{"compound": "amorphous SiO2 with 4.1 OH per nm²", "system": "reaction O-H* + Ru(EtCp)(dmpd) → O-Ru(EtCp)* + Hdmpd (Ru(EtCp)(dmpd) = (2,4-dimethylpentadienyl)(ethylcyclopentadienyl)ruthenium) at a full inhibitor layer of (dimethylamino)trimethylsilane (bound by SiMe3(NMe2) + H* → SiC3H9* + C2H7N; 2.8 per nm²), less one molecule per cell,, 1.45 nm² cell, gas at 10 Pa", "method": "transition-state theory on optB88-vdW//r2SCAN+rVV10", "remark": "not checked against measurements; from a constrained structure, not a true saddle; one patch of a glass that a learned potential made; the slab has a lower form; the top may be a constrained point on the way into the layer; with estimated vibrations", "log10 of the net rate per site in s⁻¹, ignoring competing reactions (150 °C)": -11.5, "log10 of the net rate per site in s⁻¹, ignoring competing reactions (250 °C)": -9.6, "log10 of the net rate per site in s⁻¹, ignoring competing reactions (350 °C)": -8.3}
{"compound": "amorphous HfO2 with 6.7×10¹⁴ OH/cm²", "system": "reaction O-H* + HfI4 → O-HfI3* + HI at a full inhibitor layer of trimethoxy(propyl)silane (bound by Si(nPr)(OMe)3 + H* → SiC5H13O2* + CH4O; 2.5 per nm²), surface cell area 1.19 nm², p = 10 Pa", "method": "transition-state theory on r2SCAN+rVV10", "remark": "not checked against measurements; an unconfirmed saddle; one patch of a glass that a learned potential made; the separated products may be too high; with estimated vibrations", "log10 of the net rate per site in s⁻¹, ignoring competing reactions (150 °C)": -3.7, "log10 of the net rate per site in s⁻¹, ignoring competing reactions (250 °C)": -3.4, "log10 of the net rate per site in s⁻¹, ignoring competing reactions (350 °C)": -3.1}
{"compound": "a-Si3N4 slab terminated by NH2 (4.3 nm⁻²) and NH (4.3 nm⁻²)", "system": "reaction [CH3O3S]* + Hf(NMe2)4 → NMe2* + [CH3O3S]Hf(NMe2)3 (Hf(NMe2)4 = tetrakis(dimethylamido)hafnium) at a full inhibitor layer of methanesulfonic acid (bound by MeSO3H + NH2* → CH3SO3* + NH3; 3.4 per nm²), less one molecule per cell,, surface cell area 1.16 nm², p = 10 Pa", "method": "transition-state theory on r2SCAN+rVV10", "remark": "not checked against measurements; an unconfirmed saddle; its edge-sharing tetrahedra may be unusually reactive; one patch of a glass that a learned potential made; the separated products may be too high; the slab has a lower form; with estimated vibrations", "log10 of the net rate per site in s⁻¹, ignoring competing reactions (150 °C)": -17.1, "log10 of the net rate per site in s⁻¹, ignoring competing reactions (250 °C)": -15.3, "log10 of the net rate per site in s⁻¹, ignoring competing reactions (350 °C)": -14.1}
{"compound": "bare Ru(0001)", "system": "reaction Ru(dmbd)(CO)3 → C9H9O3Ru* + H* (by C-H scission; Ru(dmbd)(CO)3 = tricarbonyl(2,3-dimethylbutadiene)ruthenium) at a full inhibitor layer of aniline (bound by aniline → C6H6N* + ½ H2; 1.9 per nm²), 1.57 nm² cell, gas at 10 Pa", "method": "transition-state theory on r2SCAN+rVV10", "remark": "not checked against measurements; an unconfirmed saddle; other bonds change too; with estimated vibrations", "log10 of the net rate per site in s⁻¹, ignoring competing reactions (150 °C)": 4.2, "log10 of the net rate per site in s⁻¹, ignoring competing reactions (250 °C)": 4.1, "log10 of the net rate per site in s⁻¹, ignoring competing reactions (350 °C)": 4.1}
{"compound": "bare W(110)", "system": "reaction HfCl4 → HfCl3* + Cl* at a full inhibitor layer of ethanol (bound by EtOH → C2H5O* + ½ H2; 6.7 per nm²), 1.48 nm² cell, gas at 10 Pa", "method": "transition-state theory on r2SCAN+rVV10", "remark": "not checked against measurements; a product has no bond to the surface, and might desorb; from a constrained structure, not a true saddle; includes a rearrangement of the surface; the inhibitors move aside, over an unknown barrier; the top may be a constrained point on the way into the layer; with estimated vibrations", "log10 of the net rate per site in s⁻¹, ignoring competing reactions (150 °C)": -9.6, "log10 of the net rate per site in s⁻¹, ignoring competing reactions (250 °C)": -7.9, "log10 of the net rate per site in s⁻¹, ignoring competing reactions (350 °C)": -6.7}
{"compound": "amorphous Al2O3 with 7.2 OH per nm²", "system": "reaction O-H* + PH2(tBu) → O-PH2* + isobutane (PH2(tBu) = (tert-butyl)phosphine), 1.11 nm² cell, gas at 10 Pa", "method": "transition-state theory on ωB97M-V//r2SCAN+rVV10", "remark": "r2SCAN+rVV10 missed its lab check on sticking probabilities; one patch of a glass that a learned potential made; other bonds change too; the slab has a lower form; with estimated vibrations", "log10 of the net rate per site in s⁻¹, ignoring competing reactions (150 °C)": -25.5, "log10 of the net rate per site in s⁻¹, ignoring competing reactions (250 °C)": -20.6, "log10 of the net rate per site in s⁻¹, ignoring competing reactions (350 °C)": -17.3, "log10 of the net rate per site in s⁻¹, ignoring competing reactions (450 °C)": -14.8}